DFT results

At the PBE+U level, Eu3Ni4Ga4 (I-43m) shows a magnetic moment of 1.94 Bohr magnetons per atom.